Calculated properties

PET-OMat-S (machine-learned potential) run on CaCoNiGe2 (I-4m2), -1% biaxial strain in the (001) plane finished: average volume per atom = 16.4 Å³ per atom
PBEsol run on In2PdBr4Cl2 (I4/mmm) finished: average volume per atom = 26.5 Å³ per atom
HSE06+D3 run on C28H26Ge2 (P-1) finished: calculated minimum direct band gap = 1.607 eV
GFN1-xTB (tight binding) run on SnPb4SeTe4 (I4/mmm) finished: bulk modulus B = 96 GPa
r2SCAN run on Pt7Ta (Fm-3m) finished: average volume per atom = 15.5 Å³ per atom
r²SCAN+rVV10 run on SnHf3Se7Te (P3m1), +2.4% biaxial strain in the (0001) plane, other dimensions held finished: average nearest-neighbor distance = 2.721 Å, minimum distance from Se to its nearest neighbors = 2.696 Å, longest Se bond length in the first coordination shell = 2.737 Å
PET-OMat-S (machine-learned potential) run on Cu6Ta7 (R-3m) (remark: without LO-TO splitting) finished: maximum zone-center phonon frequency (no LO-TO splitting) = 302 1/cm
LDA run on V3WS2Se6 (P3m1) finished: D(E) averaged from about 0.4 eV below to about 0.4 eV above EF = 0.577 states/eV per atom, DOS spin polarization near EF = -4.71 %, maximum atom-resolved spin moment = 0.471 Bohr magnetons
rMGGAC run on NiPb2O3F (P4/nmm) finished: calculated Eg = 0.00 eV
PBEsol run on MnPt2Ni3 (Pmmm), at 12 GPa finished: average volume per atom = 11.7 Å³ per atom
PBEsol run on ReV (P2_1/m) finished: formation energy from the elements = -0.27 eV per atom
PET-OMat-S (machine-learned potential) run on Nb3HfN2 (P4mm), on the lattice of HfW3N2 finished: bulk modulus B = 305 GPa
r2SCAN run on TaW4Cr4 (I4/mmm), +2% biaxial strain in the (001) plane finished: out-of-plane strain normal to (001) = -1.427 %
TM run on Ga2CuPS2 (I-4m2), +3% uniaxial strain along [001] finished: me* = 0.16 mₑ
PET-OMat-S (machine-learned potential) run on Y3Cu2Au (P4/mmm) finished: C44 = 34.68 GPa, VRH Poisson's ratio = 0.317, polycrystalline longitudinal sound velocity = 3.889 km/s, transverse acoustic velocity vT in polycrystalline form = 2.013 km/s, Debye temperature (elastic) = 240.3 K
LDA run on MnCo2Pt5 (Cmmm) (remark: doubtful: it includes the strain energy of another functional's geometry) finished: formation energy from the elements = -0.05 eV per atom
HISS run on LaIBr (P2_1/m) finished: calculated Eg = 0.00 eV
HSE06+D3(BJ) run on Ge3S4Te2 (P3m1), -0.5% biaxial strain in the (0001) plane finished: D(E) averaged from about 0.2 eV below to about 0.2 eV above EF = 0.348 states/eV per atom
PET-OMAD-S+D3(BJ) (machine-learned potential) run on tetragonal bismuthyl bromide (P4/nmm), -4.5% biaxial strain in the (001) plane, other dimensions held (remark: doubtful: it relaxed to a cell whose proportions differ from the given one's by over 8%) finished: E_strained − E_unstrained = 56.09 meV/atom, mean biaxial stress (tension positive) = -11.46 GPa
HSE06+D3(BJ) run on HfPtS4 (P-1), on the lattice of HfPtSe4 (remark: doubtful: a control may not isolate what it is meant to, or may not be quite as described) finished: calculated minimum direct band gap = 1.915 eV
MACE-MPA-0 (machine-learned potential) run on NiPt6Fe (P4/mmm), +4.5% biaxial strain in the (001) plane finished: average volume per atom = 15.2 Å³ per atom
PET-MAD-S 1.6 (machine-learned potential) run on KAg2PCl6 (R3) finished: lowest ω_opt(Γ) (< 0 if imaginary) = 33.54 1/cm
GW (G₀W₀@r²SCAN) run on Al4PAsSb2 (Cm), +1.5% uniaxial strain along [001] finished: calculated minimum direct band gap = 1.769 eV
HSE06 run on Mn5SeTe4 (I-4m2), on the lattice of Cd5SeTe4 finished: polycrystalline shear modulus in the Voigt-Reuss-Hill approximation = 14.42 GPa, polycrystalline Young's modulus (Hill) = 37.44 GPa, C11 = 53.54 GPa, C12 = 15.34 GPa, C13 = 24.61 GPa, C33 = 42.91 GPa